Relaxed structures from a DFT study of interstitial Li at the C core of the 90° Shockley partial in SiC (F-43m)

They can include metastable forms and reference structures, such as a clean host or a free molecule. Learned potentials proposed many of the starting structures, and made any amorphous part.

The defect in the dipole's cell (C288LiSi288, charge +1), relaxed in r2SCAN:
577
Lattice="15.0888 -15.1411 0.0158 16.9147 15.1411 -0.0209 0 0 12.3218" pbc="T T T"
C 8.449 -7.876 0.013
C 15.647 -5.367 0.003
C 20.93 -5.387 0.005
Si 22.704 -4.798 0.023
Si 6.604 -4.692 0.008
Si 17.432 -4.743 0.002
C 17.534 -2.852 0.001
C 22.755 -2.907 0.025
C 27.85 -2.919 0.006
C 6.528 -2.804 0.003
Si 2.878 -2.196 0.008
Si 14.034 -2.199 0.001
C 2.619 -0.31 0.029
C 14.295 -0.316 0.001
Si 0.816 0.32 0.001
Si 6.054 0.36 0.014
C 16.281 2.209 -0.004
C 27.273 2.157 0.001
Si 18.077 2.843 -0.005
Si 12.827 2.897 -0.002
C 18.158 4.731 -0.002
C 23.556 4.701 0.028
C 12.872 4.763 0.003
Si 25.367 5.345 0.002
Si 14.632 5.377 0
Si 19.951 5.359 0.004
C 9.345 7.239 -0.005
C 14.64 7.254 0.003
C 19.971 7.253 -0.001
Si 11.108 7.848 0.017
Si 16.404 7.887 -0.003
Si 21.759 7.893 0.004
C 11.085 9.714 0.045
C 16.367 9.773 -0.007
C 21.735 9.791 -0.007
Si 12.833 10.351 0.004
Si 18.131 10.408 -0.01
C 18.034 12.297 -0.018
Si 10.916 0.499 0.136
Si 23.581 2.805 0.107
Si 24.526 -2.331 0.17
C 25.065 -0.5 0.609
Si 8.816 0.504 1.163
C 26.597 -0.495 1.315
C 9.414 -2.732 1.446
C 13.057 -12.936 1.543
Si 14.821 -12.296 1.547
C 14.743 -10.408 1.545
C 20.035 -10.37 1.528
Si 11.141 -9.8 1.549
Si 16.512 -9.774 1.545
C 11.135 -7.885 1.543
C 16.495 -7.888 1.543
C 21.781 -7.886 1.536
Si 12.936 -7.254 1.545
Si 18.266 -7.257 1.542
Si 23.551 -7.3 1.549
C 12.97 -5.353 1.545
C 18.295 -5.374 1.542
C 7.554 -5.296 1.544
Si 20.068 -4.764 1.546
Si 9.372 -4.659 1.505
Si 14.774 -4.732 1.544
C 20.149 -2.878 1.541
C 14.88 -2.839 1.546
Si 11.341 -2.152 1.524
Si 16.693 -2.21 1.54
C 22.168 -0.4 1.507
C 16.93 -0.321 1.528
Si 18.742 0.306 1.511
Si 30.182 0.311 1.51
C 3.265 2.227 1.53
C 13.652 2.218 1.539
C 18.966 2.194 1.524
C 8.453 2.317 1.463
Si 15.427 2.849 1.539
Si 20.797 2.801 1.535
Si 4.987 2.901 1.514
Si 10.204 2.945 1.522
C 15.5 4.735 1.54
C 20.854 4.704 1.536
C 26.251 4.669 1.535
C 10.224 4.793 1.536
Si 6.701 5.397 1.505
Si 11.993 5.379 1.542
Si 17.277 5.368 1.539
C 17.295 7.258 1.538
C 22.671 7.257 1.546
Si 13.752 7.871 1.545
Si 19.074 7.892 1.538
C 13.718 9.748 1.547
C 19.045 9.786 1.533
Si 15.467 10.393 1.534
Si 20.824 10.432 1.532
C 15.375 12.279 1.522
Si 17.114 12.929 1.521
C 16.892 14.82 1.516
Si 7.55 -7.225 1.556
C 23.547 -5.45 1.558
Si 25.296 -4.843 1.624
C 3.828 -2.814 1.552
Si 21.924 -2.294 1.561
Si 26.971 -2.333 1.554
Si 5.613 -2.144 1.565
C 5.34 -0.258 1.61
C 11.759 -0.301 1.587
Si 3.485 0.342 1.561
Si 13.501 0.327 1.557
Si 26.287 2.733 1.552
Si 22.656 5.341 1.57
C 11.993 7.242 1.554
C 25.267 -2.996 1.714
C 24.396 2.111 1.663
Si 23.921 0.231 1.87
C 9.095 -0.278 2.89
Si 8.604 -2.104 3.018
C 29.282 -0.337 3.008
Si 21.337 0.262 3.031
Si 27.411 0.264 2.963
Si 7.582 2.944 3.012
C 7.584 4.799 3.04
C 15.72 -12.928 3.085
Si 17.47 -12.288 3.089
C 12.057 -10.422 3.085
C 17.4 -10.405 3.084
Si 13.842 -9.783 3.084
Si 19.155 -9.765 3.078
C 8.447 -7.882 3.092
C 13.828 -7.888 3.083
C 19.136 -7.892 3.081
Si 15.613 -7.259 3.083
Si 20.9 -7.281 3.079
Si 10.243 -7.228 3.08
C 15.649 -5.368 3.082
C 20.908 -5.422 3.084
C 10.261 -5.302 3.068
Si 22.674 -4.856 3.093
Si 12.085 -4.704 3.084
Si 17.434 -4.741 3.082
Si 6.656 -4.635 3.09
C 22.681 -3.028 3.092
C 17.536 -2.851 3.079
C 27.852 -2.904 3.1
C 12.167 -2.806 3.094
C 6.649 -2.669 3.088
Si 2.87 -2.198 3.085
Si 14.024 -2.193 3.089
Si 19.324 -2.232 3.079
C 2.627 -0.308 3.084
C 14.296 -0.309 3.111
C 19.545 -0.34 3.058
Si 0.828 0.321 3.068
Si 10.867 0.346 3.089
Si 16.1 0.322 3.087
C 11.019 2.236 3.058
C 16.29 2.21 3.076
C 21.665 2.151 3.092
C 27.252 2.163 3.062
C 5.826 2.349 3.065
Si 18.088 2.84 3.072
Si 29.043 2.82 3.057
Si 12.793 2.853 3.074
C 12.851 4.734 3.081
C 18.164 4.733 3.075
C 23.551 4.683 3.124
Si 25.36 5.333 3.083
Si 9.347 5.396 3.071
Si 14.622 5.362 3.08
Si 19.959 5.357 3.079
C 9.343 7.249 3.081
C 14.633 7.243 3.083
C 19.982 7.262 3.075
Si 11.111 7.844 3.1
Si 16.399 7.881 3.078
Si 21.774 7.91 3.082
C 11.095 9.698 3.128
C 16.364 9.768 3.074
C 21.766 9.83 3.072
Si 12.831 10.355 3.093
Si 18.128 10.406 3.071
C 18.029 12.294 3.061
Si 14.47 12.915 3.053
Si 6.018 0.499 3.212
Si 23.539 2.762 3.188
Si 24.361 -2.353 3.266
C 23.846 -0.514 3.729
Si 8.11 0.509 4.248
C 22.309 -0.508 4.407
C 26.737 -0.381 4.546
C 8.442 2.319 4.547
C 13.045 -12.939 4.618
Si 14.816 -12.302 4.624
C 14.74 -10.411 4.625
C 20.034 -10.366 4.628
Si 11.158 -9.778 4.625
Si 16.51 -9.777 4.624
C 11.145 -7.872 4.619
C 16.493 -7.89 4.623
C 21.783 -7.884 4.619
Si 18.263 -7.26 4.62
Si 23.552 -7.29 4.636
Si 7.549 -7.228 4.632
Si 12.942 -7.248 4.622
C 12.976 -5.353 4.619
C 18.291 -5.379 4.622
C 23.55 -5.434 4.644
C 7.553 -5.3 4.629
Si 20.063 -4.774 4.622
Si 9.369 -4.662 4.62
Si 14.779 -4.732 4.622
C 20.138 -2.897 4.62
C 3.81 -2.832 4.62
C 14.888 -2.843 4.622
C 9.406 -2.735 4.616
Si 21.909 -2.337 4.612
Si 26.965 -2.275 4.63
Si 11.298 -2.154 4.649
Si 16.698 -2.208 4.62
Si 5.578 -2.145 4.625
C 16.94 -0.321 4.62
Si 3.423 0.333 4.643
Si 13.435 0.339 4.646
Si 18.739 0.311 4.603
Si 30.16 0.308 4.567
C 3.258 2.227 4.619
C 13.641 2.22 4.619
C 18.954 2.202 4.615
Si 15.426 2.846 4.615
Si 20.777 2.819 4.617
Si 26.349 2.81 4.631
Si 4.983 2.907 4.617
Si 10.198 2.899 4.596
C 15.498 4.733 4.619
C 20.845 4.718 4.623
C 26.286 4.713 4.617
C 10.22 4.765 4.607
Si 22.651 5.347 4.642
Si 6.703 5.396 4.591
Si 11.987 5.368 4.624
Si 17.277 5.364 4.617
C 11.991 7.235 4.636
C 17.294 7.253 4.617
C 22.668 7.261 4.625
Si 13.751 7.865 4.625
Si 19.073 7.886 4.616
C 13.72 9.74 4.626
C 19.041 9.778 4.61
Si 15.466 10.395 4.613
Si 20.818 10.424 4.61
C 15.373 12.285 4.599
Si 17.114 12.93 4.599
C 16.893 14.822 4.581
Si 25.305 -4.83 4.683
C 25.282 -2.975 4.739
C 5.167 -0.284 4.679
C 11.577 -0.27 4.692
C 24.565 2.143 4.733
Si 24.994 0.259 4.949
C 7.829 -0.285 5.958
Si 21.514 0.255 6.04
C 10.276 -5.327 6.147
Si 8.323 -2.137 6.09
C 19.636 -0.342 6.101
C 29.365 -0.34 6.123
Si 16.09 0.321 6.149
Si 27.575 0.263 6.078
C 21.699 2.154 6.134
C 5.878 2.254 6.142
Si 29.055 2.831 6.149
Si 7.592 2.931 6.099
C 7.583 4.787 6.126
Si 9.349 5.383 6.146
C 18.034 12.297 6.143
Si 14.476 12.906 6.141
C 15.713 -12.928 6.167
Si 17.464 -12.287 6.169
C 12.061 -10.414 6.166
C 17.399 -10.4 6.165
Si 13.845 -9.778 6.166
Si 19.153 -9.747 6.16
C 8.448 -7.878 6.173
C 13.829 -7.883 6.164
C 19.141 -7.873 6.161
Si 15.614 -7.256 6.164
Si 20.911 -7.261 6.16
Si 10.248 -7.237 6.16
C 15.649 -5.365 6.164
C 20.932 -5.386 6.165
Si 22.704 -4.796 6.181
Si 6.604 -4.692 6.168
Si 12.095 -4.715 6.159
Si 17.435 -4.739 6.162
C 22.757 -2.908 6.183
C 27.849 -2.917 6.166
C 6.528 -2.803 6.163
C 12.198 -2.824 6.159
C 17.541 -2.848 6.16
Si 2.878 -2.196 6.168
Si 14.034 -2.199 6.161
Si 19.337 -2.227 6.151
C 2.619 -0.31 6.19
C 14.295 -0.315 6.162
Si 0.816 0.32 6.162
Si 6.054 0.36 6.175
C 16.283 2.21 6.157
C 27.278 2.159 6.158
C 11.076 2.345 6.151
Si 18.083 2.842 6.152
Si 23.551 2.764 6.206
Si 12.827 2.897 6.158
C 18.159 4.732 6.159
C 23.555 4.687 6.182
C 12.872 4.763 6.164
Si 25.36 5.338 6.158
Si 14.633 5.377 6.161
Si 19.953 5.355 6.16
C 9.345 7.239 6.156
C 14.641 7.254 6.164
C 19.972 7.252 6.16
Si 11.108 7.849 6.179
Si 16.404 7.887 6.158
Si 21.758 7.895 6.161
C 11.085 9.714 6.207
C 16.367 9.773 6.154
C 21.734 9.792 6.152
Si 12.832 10.353 6.164
Si 18.131 10.408 6.15
Si 24.526 -2.327 6.329
Si 10.916 0.5 6.296
C 25.059 -0.498 6.765
Si 8.816 0.504 7.324
C 26.594 -0.493 7.474
C 9.414 -2.732 7.606
C 22.175 -0.391 7.64
Si 18.75 0.307 7.65
C 8.453 2.317 7.624
C 13.058 -12.936 7.703
Si 14.822 -12.296 7.707
C 14.744 -10.407 7.706
C 20.035 -10.37 7.689
Si 11.144 -9.798 7.707
Si 16.512 -9.774 7.705
C 11.137 -7.884 7.704
C 16.496 -7.887 7.704
C 21.781 -7.885 7.697
Si 12.937 -7.253 7.705
Si 18.266 -7.256 7.702
Si 23.551 -7.299 7.709
Si 7.551 -7.222 7.713
C 12.971 -5.352 7.705
C 18.296 -5.373 7.703
C 23.547 -5.449 7.718
C 7.554 -5.294 7.704
Si 20.069 -4.762 7.704
Si 9.373 -4.658 7.665
Si 14.775 -4.731 7.704
C 20.151 -2.875 7.699
C 3.828 -2.813 7.713
C 14.881 -2.838 7.706
Si 21.926 -2.289 7.709
Si 26.97 -2.331 7.713
Si 11.341 -2.151 7.685
Si 16.695 -2.209 7.697
Si 5.614 -2.144 7.726
C 11.759 -0.3 7.748
C 16.934 -0.32 7.684
Si 3.485 0.342 7.721
Si 13.501 0.327 7.717
Si 30.181 0.311 7.668
C 3.265 2.227 7.691
C 13.652 2.219 7.7
C 18.969 2.196 7.689
Si 26.293 2.736 7.699
Si 15.427 2.849 7.699
Si 20.8 2.804 7.684
Si 4.987 2.901 7.674
Si 10.204 2.945 7.683
C 15.5 4.736 7.701
C 20.855 4.707 7.702
C 26.253 4.672 7.693
C 10.224 4.793 7.697
Si 6.702 5.398 7.666
Si 11.993 5.379 7.703
Si 17.277 5.368 7.698
Si 22.656 5.35 7.709
C 11.993 7.242 7.715
C 17.295 7.258 7.699
C 22.671 7.262 7.703
Si 13.752 7.871 7.705
Si 19.074 7.892 7.697
C 13.718 9.748 7.707
C 19.045 9.786 7.693
Si 15.467 10.393 7.694
Si 20.824 10.433 7.692
C 15.375 12.279 7.682
Si 17.114 12.929 7.681
C 16.891 14.82 7.676
Si 25.296 -4.842 7.785
C 5.34 -0.258 7.771
C 24.404 2.116 7.793
C 25.266 -2.994 7.875
Si 23.921 0.237 8.02
C 9.095 -0.278 9.052
Si 21.301 0.228 9.139
Si 27.415 0.264 9.115
C 15.719 -12.928 9.246
C 12.057 -10.421 9.245
C 17.4 -10.405 9.245
Si 13.843 -9.782 9.245
Si 19.155 -9.765 9.239
C 13.828 -7.888 9.244
C 19.136 -7.892 9.241
Si 15.613 -7.259 9.243
Si 20.9 -7.281 9.239
Si 10.247 -7.223 9.24
C 15.648 -5.369 9.243
C 20.907 -5.421 9.244
C 10.263 -5.299 9.228
Si 12.086 -4.702 9.245
Si 17.432 -4.742 9.242
C 22.679 -3.025 9.25
C 17.533 -2.853 9.239
C 6.65 -2.669 9.249
Si 2.871 -2.198 9.246
Si 14.025 -2.192 9.249
Si 19.318 -2.24 9.235
Si 8.605 -2.103 9.179
C 2.627 -0.308 9.245
C 19.528 -0.346 9.212
C 29.284 -0.337 9.167
Si 0.828 0.321 9.228
Si 10.867 0.346 9.25
Si 16.101 0.322 9.244
C 11.019 2.236 9.218
C 16.289 2.21 9.236
C 27.249 2.164 9.22
C 5.826 2.349 9.226
Si 18.084 2.841 9.228
Si 29.044 2.821 9.217
Si 7.582 2.945 9.173
Si 12.793 2.853 9.235
C 12.851 4.734 9.242
C 18.164 4.733 9.236
C 7.584 4.799 9.201
Si 9.347 5.396 9.232
Si 14.621 5.362 9.24
Si 19.958 5.362 9.237
Si 25.375 5.352 9.238
C 9.343 7.25 9.242
C 14.633 7.243 9.244
C 19.982 7.264 9.237
Si 16.399 7.881 9.239
Si 21.774 7.911 9.241
C 16.364 9.769 9.235
C 21.766 9.831 9.233
Si 18.128 10.406 9.231
C 18.029 12.294 9.222
Si 14.471 12.914 9.213
Si 17.47 -12.288 9.25
C 8.451 -7.873 9.252
Si 22.674 -4.856 9.251
Si 6.657 -4.634 9.251
C 27.853 -2.905 9.26
C 12.168 -2.805 9.254
C 14.298 -0.309 9.27
C 21.676 2.152 9.258
Si 23.586 2.852 9.268
C 23.559 4.724 9.274
Si 11.111 7.844 9.261
C 11.095 9.698 9.289
Si 12.832 10.354 9.252
Si 24.36 -2.358 9.426
Si 6.018 0.499 9.373
C 23.842 -0.51 9.905
Si 8.11 0.509 10.409
C 22.262 -0.538 10.559
C 26.753 -0.386 10.704
Si 30.161 0.308 10.728
Li 22.789 1.291 10.727
C 8.442 2.319 10.708
C 16.893 14.822 10.741
C 13.043 -12.94 10.779
Si 14.816 -12.302 10.785
C 14.739 -10.411 10.786
C 20.034 -10.366 10.789
Si 11.161 -9.777 10.786
Si 16.51 -9.777 10.785
C 11.146 -7.871 10.78
C 16.492 -7.891 10.784
C 21.782 -7.884 10.78
Si 18.262 -7.262 10.781
Si 23.551 -7.289 10.797
Si 7.551 -7.224 10.794
Si 12.942 -7.248 10.783
C 12.976 -5.352 10.78
C 18.288 -5.381 10.783
C 23.549 -5.432 10.804
C 7.554 -5.299 10.79
Si 20.06 -4.78 10.783
Si 25.305 -4.831 10.843
Si 9.37 -4.66 10.781
Si 14.778 -4.733 10.783
C 20.13 -2.902 10.782
C 3.81 -2.832 10.781
C 14.887 -2.843 10.783
C 9.406 -2.734 10.777
Si 21.9 -2.362 10.775
Si 26.97 -2.283 10.791
Si 11.298 -2.154 10.809
Si 16.695 -2.21 10.78
Si 5.579 -2.145 10.786
C 5.166 -0.284 10.84
C 16.936 -0.322 10.78
Si 3.423 0.333 10.804
Si 13.437 0.339 10.806
Si 18.728 0.31 10.761
C 3.258 2.227 10.78
C 13.64 2.22 10.779
C 18.948 2.2 10.775
Si 15.424 2.846 10.776
Si 20.751 2.837 10.777
Si 26.36 2.815 10.792
Si 4.983 2.907 10.778
Si 10.198 2.899 10.757
C 15.498 4.733 10.78
C 20.846 4.723 10.784
C 26.285 4.716 10.777
C 10.22 4.765 10.768
Si 6.703 5.396 10.752
Si 11.987 5.368 10.785
Si 17.276 5.365 10.777
Si 22.651 5.355 10.807
C 11.991 7.234 10.797
C 17.294 7.254 10.778
C 22.669 7.263 10.787
Si 13.751 7.865 10.786
Si 19.072 7.887 10.777
C 13.72 9.74 10.786
C 19.041 9.779 10.771
Si 15.467 10.394 10.774
Si 20.818 10.423 10.771
C 15.373 12.285 10.76
Si 17.115 12.93 10.76
C 25.281 -2.973 10.899
C 11.578 -0.27 10.853
C 24.565 2.162 10.901
Si 25.037 0.235 11.125
C 7.829 -0.285 12.119
Si 27.584 0.261 12.246
C 15.713 -12.929 12.328
Si 17.463 -12.288 12.33
C 12.06 -10.415 12.328
C 17.399 -10.4 12.326
Si 13.844 -9.779 12.328
Si 19.153 -9.747 12.321
C 13.828 -7.884 12.325
C 19.141 -7.873 12.322
Si 15.613 -7.258 12.325
Si 20.91 -7.262 12.321
Si 10.249 -7.236 12.322
C 10.276 -5.326 12.309
Si 12.095 -4.715 12.32
C 12.198 -2.824 12.32
Si 19.325 -2.243 12.318
Si 8.323 -2.137 12.251
C 19.603 -0.354 12.272
C 29.369 -0.341 12.285
Si 21.43 0.206 12.278
Si 16.089 0.321 12.313
C 21.699 2.134 12.285
C 5.878 2.254 12.303
C 11.076 2.344 12.312
Si 29.055 2.831 12.312
Si 7.592 2.931 12.26
C 7.583 4.787 12.287
Si 9.349 5.383 12.307
Si 14.477 12.904 12.302
